Within GGA-PBEsol, trigonal Al<sub>2</sub>NP (P3m1) (under -0.5% of biaxial strain in the (0001) plane (on the ordered crystal's own axes)) is found to have a lattice constant a of 3.440 Å and a lattice constant c of 5.783 Å.

A neutral oxygen monovacancy (3-fold site) in rhombohedral bismuth iron aluminum oxide Bi<sub>2</sub>FeAlO<sub>6</sub> (R3) (30-atom cell) was studied in GGA-PBE, where its net spin moment of the cell equals 13 μB and its largest spin moment on one atom equals 3.783 μB.